Crystal	Case	Theory	Remark	Isotropic ⁶⁹Ga hyperfine coupling [MHz]	Principal ⁶⁹Ga hyperfine value (smallest in size) [MHz]	Principal ⁶⁹Ga hyperfine value (middle in size) [MHz]	Principal ⁶⁹Ga hyperfine value (largest in size) [MHz]
amorphous InGaZnO₄ with a low mass density of 4.75 g cm⁻³	Ga atom (neighbours O at 1.83, 1.86, 1.86 and 1.86 Å; nearest metal In at 2.99 Å; 4.88 Å from the defect) at an O vacancy (charge +1; the missing O was bonded to 2 In and 1 Ga; nearest metals In at 1.8 Å, Ga at 2.0 Å, Zn at 3.0 Å, In at 3.1 Å and Ga at 3.4 Å)	LAK on r2SCAN geometries	not checked against measurements; a learned potential made the glass; the isotropic part lacks core polarization; this form is never the stable one in HSE06	22.3	20.1	20.5	26.3